DFT results

mBEEF predicts that Sr2ZnSi3 in Cm (remark: doubtful: it includes the strain energy of another functional's geometry) has a formation energy of -0.24 eV per atom.
HSE06+D3(BJ) gives ordered TiS0.5SeTe0.5 in P3m1 a formation energy of -1.24 eV per atom.
WC gives LaNiCu2 in R-3m a formation energy of -0.08 eV per atom.
r²SCAN+D4 gives InGa2P3 in C2/m a formation energy of -0.31 eV per atom.